Computed values

a-In–Ga–Zn–O with cation ratio In:Ga:Zn = 1:3:2, O atom (neighbours Ga at 1.98 Å (which has 5 O), Zn at 1.98 Å (4 O), Ga at 2.02 Å (3 O), Zn at 2.05 Å (4 O); 3.27 Å from the defect) at an O vacancy holding one H (charge -1; as H on metal; the missing O was bonded to 1 In, 1 Ga and 2 Zn; nearest metals Zn at 1.4 Å, Ga at 1.6 Å, Zn at 2.3 Å, In at 2.4 Å and Ga at 3.4 Å)
functional: r²SCAN
remark: such values missed their lab check; a learned potential made the glass; it may ionize in a larger cell; metals trap two of the electrons, and in HSE06 such forms are almost never as stable as charge +1
quadrupole coupling C_Q of ¹⁷O: -2.04 MHz
field-gradient asymmetry η: 0.43

MoSi$_2$ (I4/mmm), random distribution of Ge on the Si sublattice, 3.2 per 100 lattice sites, or 5% of the Si sites
functional: r2SCAN on PBEsol geometries
density of states at the Fermi level: 0.066 states/(eV atom)

InGaZnO$_4$ (P2/m), complex of an indium vacancy defect and hydrogen in an interstitial position, Ga and Zn ordered in rows, charge -2, Cs symmetry, local vibrational mode: the highest of 3, mainly a stretch of O-H
functional: HSE06 at r2SCAN's lattice
harmonic wavenumber: 3681 cm-1

zincblende Al$_{0.67}$Sc$_{0.33}$N containing substitutional Ti (4.17 at.%, cation basis) and C (4.17 at.%, anion basis), stress-free, one quasi-random Al30Sc16Ti2C2N46 cell
functional: r2SCAN+rVV10
mean Bader charge of Al: 2.48 e
mean Bader charge of Sc: 1.87 e
mean Bader charge of Ti: 1.91 e
mean Bader charge of N: -2.24 e
mean Bader charge of C: -2.55 e

organosilicate glass (SiCOH) with CH3/Si = 1 (Si$_{22}$C$_{22}$O$_{33}$H$_{66}$ model), one N2 molecule, at one cell's bottleneck, centred 1.55 Å from the nearest atom of the undisturbed glass, closest contact N to H 2.46 Å
functional: PBE0-D3(BJ) on r2SCAN+rVV10 geometries
remark: not checked against measurements; the glass is a bond-switching model; what the saddle joins is unconfirmed; the top is approximate, as no saddle converged
barrier to permeation (highest point of the easiest path through the glass, relative to the free gas): 0.26 eV
barrier to diffusion (highest point of the easiest path through the glass, relative to the lowest site): 0.46 eV

reaction Mo((CH3)3CN)2(N(CH3)2)2* → Mo((CH3)3CN)2(N(CH3)2)* + N(CH3)2* on Mo(110) precovered with 9.1 H per nm², 1.75 nm² cell
functional: harmonic transition-state theory on optB88-vdW//rev-vdW-DF2
remark: the same calculation in rev-vdW-DF2 missed its lab check on clean surfaces' barriers; may be too fast, as any rise to the separated fragments isn't counted
log10 of the forward rate constant in s⁻¹ (200 °C): 6.3
log10 of the forward rate constant in s⁻¹ (300 °C): 7.5
log10 of the forward rate constant in s⁻¹ (400 °C): 8.3
log10 of the reaction probability per collision from the gas (300 °C, if the layer doesn't block it): 0.0

MgCp2 adsorbed on bare β-Ga2O3(010), coverage 0.73 per nm², intact
functional: r2SCAN+rVV10
remark: partly dissociated, with a bond stretched by over 18%; the surface is metastable, as it has a lower form
deformation energy of the surface: 1.72 eV
deformation energy of the adsorbate: 3.63 eV
interaction energy of the deformed adsorbate and surface: -8.65 eV
nonlocal dispersion term of the adsorption energy: -0.69 eV

C (Fd-3m), interstitial Au, in the lowest form on its migration path
functional: r²SCAN
remark: this method missed its lab check
lowest principal value of the elastic dipole (positive if it expands the crystal) (charge -1, Fermi level at the valence band top): 56.4 eV
middle principal value of the elastic dipole (positive if it expands the crystal) (charge -1, Fermi level at the valence band top): 64.7 eV
highest principal value of the elastic dipole (positive if it expands the crystal) (charge -1, Fermi level at the valence band top): 100.2 eV

adsorbed Ru monomer at a type-B step (triangular microfacet) on Cu(111)
functional: RPBE
remark: the same calculation in r2SCAN+rVV10 missed its lab check on metal adatoms; the adatom is metastable, as it's lower once it enters or rearranges the surface
adsorption energy at the step's foot, from the free atom (negative if bound): -3.663 eV

LuSi (Cmcm), interstitial Lu
functional: r²SCAN
remark: not checked against measurements; its lowest form is Lu on Si's site plus Si interstitial
migration volume (along a): 7.2 Å³
Vineyard attempt frequency (along a): 2.7 THz
magnitude of the saddle's imaginary frequency (along a): 1.0 THz

normal-density SiO$_2$ continuous random network generated by bond switching, one Kr atom, at one cell's lowest site, centred 3.2 Å from the nearest atom of the undisturbed glass, closest contact Kr to O 3.24 Å
functional: r2SCAN+rVV10
remark: not checked against measurements; the glass is a bond-switching model
solution energy (from the free gas, negative if bound): -0.28 eV
zero-point correction to the solution energy: 0.01 eV

gas-phase dissociation SiH2(NHMe2)⁺ → SiH(NHMe2) + H⁺
functional: ωB97M-V//ωB97X-D3(BJ)
remark: not checked against measurements
dissociation energy at 0 K: 10.04 eV

gaseous Ti(OtBu)3⁻, singlet, anion of: tris(tert-butoxo)titanium
functional: ωB97X-D3(BJ)
zero-point energy: 10.231 eV

gas-phase reaction As(vinyl)3 → AsH(vinyl)2 + C2H2
functional: r2SCAN-D4//PBE0-D3(BJ)
remark: not checked against measurements
reaction enthalpy at 298 K: 168.9 kJ/mol

pseudomorphic Au on Hf(0001), 3 monolayers
functional: r2SCAN+rVV10
remark: the slab's magnetism may be an artefact
work function: 5.22 eV
shortest distance from the first layer to substrate Hf: 2.83 Å
magnitude of the top layer's Hirshfeld spin moment per atom: 0.00 μB
top layer's d-band centre relative to the Fermi level: -3.25 eV

the gas-phase reaction ZrH3 → ZrH2 + H
functional: r2SCAN-D4//PBE0-D3(BJ)
remark: not checked against measurements; a ground state's spin is unsure
bond dissociation enthalpy at 298 K: 292.4 kJ/mol

isolated B⁰–Mg⁰ atom pair, lowest electronic state found, relative to the separate atoms
functional: scalar-relativistic ωB97M-V
remark: not checked against measurements
interaction energy (1.3 Å apart): 8.904 eV
interaction energy (1.4 Å apart): 6.188 eV
interaction energy (1.5 Å apart): 4.186 eV
interaction energy (1.6 Å apart): 2.765 eV
interaction energy (1.8 Å apart): 1.182 eV
interaction energy (2 Å apart): 0.171 eV

film of HfO$_2$ on SiO$_2$-covered Si(001), Si dangling bond (backed by two Si and one O) with added CH3 (charge 0; 0.2 Å into the amorphous SiO2 from the Si/SiO2 interface at the channel's upper face; nearest its centre are C at 0.2 Å, H at 1.1 Å and H at 1.2 Å) in a stack
functional: PBEsol on HSE06 geometries
remark: atoms' shifts narrowly missed their lab check; one small model of the interface
initial-state O 1s binding-energy shift caused by the defect (one atom 4.0 Å from the defect's centre): 0.03 eV
initial-state O 1s binding-energy shift caused by the defect (one atom 4.1 Å from the defect's centre): 0.03 eV
initial-state Si 2p binding-energy shift caused by the defect (one atom 4.2 Å from the defect's centre): 0.02 eV
initial-state Si 2p binding-energy shift caused by the defect (one atom 4.6 Å from the defect's centre): 0.05 eV

InN (P6$_3$mc), 90° Shockley partial dislocation on the basal plane, Burgers vector 1/3⟨1-100⟩, line along ⟨11-20⟩, glide plane (0001), core structure: glide set, with the double-period reconstruction, dipole array with cores 17 Å apart
functional: r²SCAN
remark: not checked against measurements; the cell has little or no gap, so it may not be converged
shortest In-N bond (at the In core): 2.13 Å
longest In-N bond (at the In core): 2.25 Å
shortest In-In bond (at the In core): 2.85 Å
longest In-In bond (at the In core): 2.86 Å

solid Y(C5Me5)2(C6H8N) (C6H8N has SMILES Cc1ccc(C)[n-]1), molecular crystal, space group P21/c, 4 formula units per primitive cell
functional: r2SCAN+rVV10//rev-vdW-DF2
remark: the same calculation in rev-vdW-DF2 missed its lab check on differences between like compounds
static sublimation energy (no vibrations): 157.3 kJ/mol
sublimation enthalpy at 298 K (estimated as the static energy minus 2RT): 152.3 kJ/mol

ferroelectric orthorhombic ZrO$_2$, sodium in an interstitial position, in the growth that favours it most, with chemical potentials relative to the elements of -0.15 eV for Na
functional: r2SCAN with HSE06 band edges + a polaron self-interaction correction
remark: a lower state may be missing; not checked against measurements
formation energy with Fermi level at valence band top (charge 0): 4.03 eV

gaseous SiH(OH), name: hydrido(hydroxo)silicon
functional: ωB97X-D3(BJ)
Hirshfeld charge on the Si atom: 0.24 e
Hirshfeld charge on the lone H on the central Si: -0.11 e
Hirshfeld charge on the hydroxo ligand: -0.13 e

O vacancy with one extra H atom near the interface between (001)-oriented bixbyite In$_2$O$_3$ and an amorphous Al$_2$O$_3$ overlayer, 4.7 Å into the bixbyite In2O3 from interface 1
functional: HSE
remark: one site in one model
net spin moment (charge state +1): 0.00 μB
length of the H atom's shortest bond, to In (charge state +1): 2.101 Å
intrinsic atomic orbital (IAO) charge of the H atom (charge state +1): -0.24 e

gas-phase dissociative ionization e⁻ + Si(CH2Ph)Cl3 → SiCl3⁺ + CH2Ph + 2 e⁻
functional: r2SCAN-D4//ωB97X-D3(BJ)
remark: not checked against measurements
thermochemical threshold energy at 0 K: 11.06 eV

gaseous WCl5(PMe3)
functional: PBE0-D3(BJ)
dipole moment: 6.93 D
HOMO energy: -6.39 eV
theoretical HOMO-LUMO gap: 2.41 eV
zero-point energy: 319.7 kJ/mol
standard entropy at 298 K: 557 J/(mol K)
harmonic wavenumber of the strongest infrared band: 346 cm-1

a-In–Ga–Zn–O with cation ratio In:Ga:Zn = 2:1:1, O atom (bonded to 2 In and 2 Ga; to 2 In and 1 Ga without the defect; 3.00 Å from the defect) at an O vacancy holding one H (charge -1; as H on metal; the missing O was bonded to 2 Ga and 1 Zn; nearest metals Ga at 1.7 Å, Ga at 1.9 Å, Zn at 2.4 Å, Ga at 2.6 Å and Ga at 3.7 Å)
functional: r²SCAN
remark: not checked against measurements; a learned potential made the glass; the structure isn't a minimum in HSE06; metals trap two of the electrons, and in HSE06 such forms are almost never as stable as charge +1; without the cell's charged background, about 0.2 eV higher per unit of positive charge; with the core hole its sign may differ
initial-state O 1s binding-energy shift (relative to its element's mean in the defect-free film): -0.17 eV
initial-state O 1s binding-energy shift (relative to the same atom without the defect): 0.15 eV

(2×1)-reconstructed Ge(100) surface with each dimer atom capped by a single H, band of the symmetric C-H stretch of CH3 bonded to Si (3 modes per cell) at the reacting site after the step Ge-H* + SiMe3(NMe2) → Ge-SiMe3* + HNMe2, 1.3 nm² cell
functional: r2SCAN+rVV10
remark: the product may have lower forms
mean length of the stretching bonds: 1.095 Å
Cartesian force constant between the bond's two atoms (along the bond): 29.9 eV/Å²

4H-SiC, complex of titanium on the silicon site and a carbon interstitial, 4H polytype, charge +2, Cs symmetry
functional: r²SCAN
bond length C-C (at the defect): 1.273 Å
net spin moment: 0 μB

Al(CH$_3$O)I$_2$* on Al-terminated Al$_3$Ta(110)
functional: RPBE//rev-vdW-DF2
remark: the same calculation in rev-vdW-DF2 missed its lab check on binding energies
harmonic free energy of adsorption at 10 Pa (200 °C): -0.47 eV
harmonic free energy of adsorption at 10 Pa (300 °C): -0.18 eV
harmonic free energy of adsorption at 10 Pa (400 °C): 0.11 eV

Mg$_2$Cu (Fddd), with a the shortest axis and c the longest
functional: GGA-PBEsol
remark: not checked against measurements
ballistic conductance per area (across the (001) plane): 0.511 ×10¹⁵ S/m²
ballistic conductance per area (across the (100) plane): 0.623 ×10¹⁵ S/m²
ballistic conductance per area (across the (010) plane): 0.574 ×10¹⁵ S/m²
ballistic conductance per area (across the (110) plane): 0.600 ×10¹⁵ S/m²
ballistic conductance per area (across the (101) plane): 0.617 ×10¹⁵ S/m²
ballistic conductance per area (across the (011) plane): 0.557 ×10¹⁵ S/m²

a-In–Ga–Zn–O with cation ratio In:Ga:Zn = 1:3:6, O atom (neighbours Zn at 1.93 Å (which has 4 O), Zn at 1.97 Å (4 O), Zn at 1.98 Å (3 O), Zn at 2.01 Å (3 O); 1.94 Å from the defect) at an O vacancy holding one H (charge -1; as H on metal; the missing O was bonded to 1 Ga and 3 Zn; nearest metals Zn at 1.4 Å, Zn at 1.4 Å, Zn at 1.6 Å, Zn at 3.4 Å and Zn at 3.4 Å)
functional: r2SCAN ΔSCF
remark: not checked against measurements; a learned potential made the glass; metals trap two of the electrons, and in HSE06 such forms are almost never as stable as charge +1; without the cell's charged background, about 0.2 eV higher per unit of positive charge
core-level O 1s binding-energy shift (relative to its element's mean in the defect-free film): -1.07 eV

WCoP (Pnma), r2SCAN structure, axes b < a < c
functional: HSE
ballistic conductance per area (across the (001) plane): 0.289 ×10¹⁵ S/m²
ballistic conductance per area (across the (100) plane): 0.168 ×10¹⁵ S/m²
ballistic conductance per area (across the (010) plane): 0.411 ×10¹⁵ S/m²
ballistic conductance per area (across the (110) plane): 0.358 ×10¹⁵ S/m²
ballistic conductance per area (across the (101) plane): 0.247 ×10¹⁵ S/m²
ballistic conductance per area (across the (011) plane): 0.382 ×10¹⁵ S/m²